CaDy2Se4 (P2/m, no. 10); HSE06 with spin-orbit coupling where it matters, averaged at 300 K, over all directions (remark: without spin-orbit coupling); mean hole mass in HSE06: 0.85 mₑ